Computed values

Within DFT (PBE), Al8SbAs5Bi2 [I-42m] is found to have a formation energy per atom of -0.3 eV per atom. Within r2SCAN+rVV10, Bi_Te (site 2 of 4) in WMo3Se4Te4 [P3m1, No. 156] (1/12 substitution) (remark: doubtful: it includes the strain energy of another functional's geometry) is found to have a substitutional energy of 1.4 eV. Within HSE06@PBE, P_Al× (next to 1 As and 3 P) in Ga3Al2PAs4 [Cm, No. 8] (30 atoms/cell) is found to have a theoretical width of the largest electronic gap close to EF of 0.674 eV and a theoretical gap between the highest occupied and lowest unoccupied levels of 0.674 eV. Within r2SCAN+D3(BJ), the monoclinic NaN3 (1 0 0) surface (slab thickness = 17.7 Å) is found to have an E_vac − E_VBM of 5.7 eV. A sheet of VSn2S6 [C2/m] (2 layers) was studied in DFT-LDA, where its mean density of states in a window of roughly ±0.2 eV centred on EF equals 0.300 states/eV per atom, its DOS spin polarization near EF equals 65.58 % and its largest on-site spin moment equals 1.123 μ_B. Within r2SCAN+rVV10, NbWSe4 [C2/m] (remark: doubtful) is found to have a mean density of states in a window of roughly ±0.4 eV centred on EF of 0.427 states/eV per atom. As_Si (next to 3 Pb and 1 Si) in PbSi3 [R3m, No. 160] (x_As = 16.7%) was studied in SCAN, where its mean density of states in a window of roughly ±0.4 eV centred on EF equals 0.363 states/eV per atom. Within DFT (PBEsol), Co2Ni2Cu [R-3m] is found to have a mean density of states in a window of roughly ±0.2 eV centred on EF of 1.090 states/eV per atom, a DOS spin polarization near EF of -69.65 % and a largest on-site spin moment of 1.621 μ_B. the SnSiGe2 (11-20) surface [R3m, No. 160] (hydrogen-terminated film, 4.1 Å thick) was studied in DFT (PBEsol), where its film thickness t between the outermost non-hydrogen atom centers equals 2.141 Å and its minimum interatomic distance excluding H atoms equals 2.390 Å. Within HSE06 hybrid DFT, the TaAs (1 0 0) surface [I4_1md, No. 109] (slab thickness = 3.5 Å) is found to have an E_vac − E_VBM of 5.1 eV. Within DFT-LDA, a 2D sheet of MoSeTe [P2_1/m, No. 11] (2-layer) is found to have a vacuum work function of 4.9 eV. Within r2SCAN meta-GGA, the Cd2Zn2S3Te (11-20) surface [P3m1, No. 156] (slab thickness = 6.1 Å) is found to have a CBM depth below vacuum of 3.5 eV. Within DFT (PBEsol), v_Te× in CdHg3Te4 [P-43m, No. 215] (32-atom simulation cell, with respect to the elemental phases) (remark: doubtful) is found to have an E_f of 2.1 eV. Within r2SCAN+rVV10, the TaCoSb (1 1 0) surface [F-43m, No. 216] (slab thickness = 10.5 Å) (remark: doubtful: it includes the strain energy of another functional's geometry) is found to have a γ_surf of 1.3 J/m². Within PET-OMat-S (machine-learned potential), FePtNi2 [Pmmm, No. 47] is found to have an isotropic shear modulus μ (Hill approximation) of 80.00 GPa, a Hill-averaged Young's modulus of 210.1 GPa, a Poisson's ratio νH in the Hill approximation of 0.313, a polycrystalline P-wave velocity of 4.885 km s⁻¹, an isotropic aggregate VS of 2.547 km s⁻¹ and a θD^el of 366.6 K. Ga4P3As [Amm2, No. 38] was studied in DFT-LDA, where its V/N equals 21 Å³ per atom. Within DFT (PBEsol), Mn2IrCoGe2 [P-6m2] (remark: without LO-TO splitting) is found to have a highest Γ-point phonon frequency of 284 cm⁻¹. A (010) film of KO3Cl (about 8 Å thick) was studied in DFT-LDA, where its CBM depth below vacuum equals 2.0 eV. Within DFT (PBEsol), BaSrHgBi2 [Ima2, No. 46] is found to have a formation energy per atom of -0.7 eV per atom. the SrRu2As2 (1 0 0) surface [I4/mmm, No. 139] (slab thickness = 8.3 Å) was studied in PET-OMat-S (machine-learned potential), where its γ_surf equals 1.2 J/m². In4Te2SeS [Cm, No. 8] was studied in r2SCAN+D3(BJ), where its direction-averaged hole mass mh (harmonic mean) equals 0.214 m0. PdCuSiGe3 [R3m, No. 160] was studied in DFT (PBE), where its mean density of states in a window of roughly ±0.4 eV centred on EF equals 0.372 states/eV per atom. Within optB86b-vdW, GeBiSbTe4 [C2/m, No. 12] (remark: doubtful: it includes the strain energy of another functional's geometry) is found to have a formation energy per atom of -0.2 eV per atom. Within DFT (PBEsol), the In2GaP3 (0 1 0) surface [Imm2, No. 44] (slab thickness = 6.1 Å) is found to have a CBM depth below vacuum of 4.5 eV. A sheet of GeSb2Te4 was studied in HSE06@PBE, where its CBM depth below vacuum equals 4.0 eV. the 4H-SiC (10-10) surface (hydrogen-terminated film, 10.7 Å thick) was studied in HSE06@PBE, where its theoretical smallest direct gap equals 3.573 eV. As measured, bulk SiC (cubic, F-43m) has a smallest direct gap of 6.0 eV (300 K). Within DFT-LDA, the (111) surface of diamond-cubic Ge [Fd-3m] (6.6 Å film, hydrogen-capped) is found to have a CBM depth below vacuum of 3.3 eV. ZrSiGeO6 [P2, No. 3] was studied in DFT (PBEsol) (remark: doubtful), where its direction-averaged hole mass mh (harmonic mean) equals 2.598 m0. Within DFT-LDA, Ag5HgSbO6 [P-31c, No. 163] is found to have a theoretical gap between the highest occupied and lowest unoccupied levels of 0.000 eV. Within PET-OMat-S (machine-learned potential), the Li2AgSn2 (0 0 1) surface [I4_1/amd, No. 141] (slab thickness = 19.8 Å) is found to have a γ_surf of 0.9 J/m². SiO2 [P6_322, No. 182] was studied in HSE06@PBE, where its theoretical width of the largest electronic gap close to EF equals 7.238 eV and its theoretical gap between the highest occupied and lowest unoccupied levels equals 7.238 eV. As measured, SiO2 (phase not stated) has a band gap of 9.0 eV (300 K). Ga_Al in RuAl [R-3m, No. 166] (-1.5% (111) epitaxial strain, dopant fraction 1/16) was studied in DFT (PBE) (remark: doubtful: it includes the strain energy of another functional's geometry), where its substitutional energy equals 0.7 eV.